DFT results

r²SCAN run on hexagonal La₂O₃, N-vacancy pair (N_{O}–v_{O}), q = +1, sites: O (4 La at 2.37–2.45 Å) and O (6 La at 2.73 Å) finished: Bader charge of La (one atom 3.8 Å from the defect's centre) = 2.06 e, Bader charge of O (one atom 4.0 Å from the defect's centre) = -1.38 e, Bader charge of La (mean over 2 atoms 4.1 Å from the defect's centre) = 2.06 e, Bader charge of O (mean over 2 atoms 4.3 Å from the defect's centre) = -1.43 e, Bader charge of O (one atom 5.6 Å from the defect's centre) = -1.42 e, Bader charge of La (one atom 6.3 Å from the defect's centre) = 2.09 e
r²SCAN run on interstitial La in organosilicate glass (SiCOH), CH3/Si = 1/3, charge +1 e, most stable site in each amorphous cell, cell-averaged (remark: the glass is a bond-switching model) finished: Bader charge of La = 2.18 e, net spin moment = 0 μB
r²SCAN run on interstitial La in organosilicate glass (SiCOH) with a CH3/Si ratio of 2/3, net charge +1, mean of the cells (remark: the glass is a bond-switching model; charge or spin leaves the guest in some cells; a saddle is unconfirmed) finished: Bader charge of La (at the transition state of migration) = 2.14 e, net spin moment (at the transition state of migration) = 0 μB, distance from La to its nearest atom (at the transition state of migration) = 2.02 Å, strain energy of the glass (at the transition state of migration) = 8.71 eV
r²SCAN run on amorphous Al₂SiO₅ with one added La atom, net charge +3, mean of the cells (remark: a learned potential made the glass) finished: Bader charge of La (at the transition state of migration) = 2.17 e, net spin moment (at the transition state of migration) = 0 μB, distance from La to its nearest atom (at the transition state of migration) = 2.27 Å, strain energy of the glass (at the transition state of migration) = 7.08 eV
r²SCAN run on extra lanthanum atom in amorphous SiO₂ with an OH content of one group per six Si atoms, net charge +1, mean of the cells (remark: the glass is a bond-switching model; a saddle is unconfirmed) finished: Bader charge of La (at the transition state of migration) = 2.21 e, net spin moment (at the transition state of migration) = 0 μB, distance from La to its nearest atom (at the transition state of migration) = 2.08 Å, strain energy of the glass (at the transition state of migration) = 10.21 eV
r²SCAN run on Pt (Fm3̄m, #225), La solute atom at an Pt lattice site, coherent TB on (111), finished: Bader charge of La (on the site nearest the fault plane) = 1.49 e, distance from La to its nearest atom (on the site nearest the fault plane) = 2.867 Å, Bader charge of La (far from the fault) = 1.48 e, distance from La to its nearest atom (far from the fault) = 2.847 Å, relaxation volume (far from the fault) = 13.2 Å³
r²SCAN run on W (Im3̄m, #229), La solute atom at an W lattice site, coherent TB on (112), finished: Bader charge of La (on the site nearest the fault plane) = 0.58 e, distance from La to its nearest atom (on the site nearest the fault plane) = 2.828 Å, Bader charge of La (far from the fault) = 0.44 e, distance from La to its nearest atom (far from the fault) = 2.787 Å, relaxation volume (far from the fault) = 8.0 Å³
r²SCAN run on amorphous TiN with one added La atom, atom relaxed after insertion at the largest voids, unweighted mean over sites (remark: a learned potential made the glass) finished: Bader charge of La (at rest) = 1.53 e, Bader volume of La (at rest) = 19.4 Å³, magnetic moment of La (at rest) = 0.0 μB, distance from La to its nearest atom (at rest) = 2.36 Å
r²SCAN run on amorphous SiOCN with 11% H and one added La atom, charge +1 e, most stable site in each amorphous cell, cell-averaged (remark: the glass is a bond-switching model) finished: Bader charge of La = 2.23 e, net spin moment = 0 μB
r²SCAN run on Rh (Fm-3m), La migration by the vacancy mechanism, on Rh's site, paired with a vacancy of Rh finished: Bader charge of La (at the transition state) = 1.24 e, magnetic moment of La (at the transition state) = 0.0 μB, relaxation volume (at the transition state) = 10.6 Å³, shortest La-Rh distance (at the transition state) = 2.64 Å
r²SCAN run on amorphous W₂N with one added La atom, atom relaxed after insertion at the largest voids, unweighted mean over sites (remark: a learned potential made the glass) finished: Bader charge of La (at the easiest hop's saddle) = 1.54 e, Bader volume of La (at the easiest hop's saddle) = 18.6 Å³, magnetic moment of La (at the easiest hop's saddle) = 0.0 μB, distance from La to its nearest atom (at the easiest hop's saddle) = 2.37 Å
r²SCAN run on Mo (Im3̄m, #229), substitutional La on the Mo site at the maximum of the generalized stacking fault energy (GSFE) curve for 1/2[111̄] slip on the (112) plane finished: Bader charge of La (on the site nearest the fault plane) = 0.68 e, distance from La to its nearest atom (on the site nearest the fault plane) = 2.797 Å, Bader charge of La (far from the fault) = 0.41 e, distance from La to its nearest atom (far from the fault) = 2.78 Å, relaxation volume (far from the fault) = 8.6 Å³
r²SCAN run on amorphous TiO₂ with one added La atom, net charge +3, mean of the cells (remark: a learned potential made the glass) finished: Bader charge of La (at the start of migration) = 2.26 e, net spin moment (at the start of migration) = 0 μB, distance from La to its nearest atom (at the start of migration) = 2.36 Å, strain energy of the glass (at the start of migration) = 2.59 eV
r²SCAN run on Au (Fm3̄m, #225), substitutional La on the Au site at the maximum of the generalized stacking fault energy (GSFE) curve for 1/6[112̄] slip on the (111) plane finished: Bader charge of La (on the site nearest the fault plane) = 1.66 e, distance from La to its nearest atom (on the site nearest the fault plane) = 3.002 Å, Bader charge of La (far from the fault) = 1.64 e, distance from La to its nearest atom (far from the fault) = 3.002 Å, relaxation volume (far from the fault) = 16.6 Å³
r²SCAN run on amorphous SiO₂ with one added La atom, net charge +1, mean of the cells (remark: a learned potential made the glass; an electronic state is unsure; a saddle is unconfirmed) finished: Bader charge of La (at the transition state of migration) = 1.91 e, net spin moment (at the transition state of migration) = 0.5 μB, distance from La to its nearest atom (at the transition state of migration) = 2.19 Å, strain energy of the glass (at the transition state of migration) = 8.23 eV
r²SCAN run on interstitial metal atom, La, in a-SiN:H with hydrogen concentration of 20 at.%, net charge +1, mean of the cells (remark: the glass is a bond-switching model) finished: Bader charge of La (at the transition state of migration) = 1.96 e, net spin moment (at the transition state of migration) = 0 μB, distance from La to its nearest atom (at the transition state of migration) = 2.23 Å, strain energy of the glass (at the transition state of migration) = 7.39 eV
r²SCAN run on amorphous Si₂N₂O with one added La atom, charge +2 e, most stable site in each amorphous cell, cell-averaged (remark: a learned potential made the glass; charge or spin leaves the guest in some cells; the guest binds to a flaw of the glass in some cells) finished: Bader charge of La = 2.10 e, net spin moment = 1 μB